DFT results

## orthorhombic magnesium zinc oxide Mg$_{2}$ZnO$_{3}$ (space group #36), $\mathrm{V_{Zn}}$
r²SCAN with HSE06 band edges results
(−2/−1) CTL above the VBM: 2.80 eV
(−2/−1) CTL below the CBM: 1.50 eV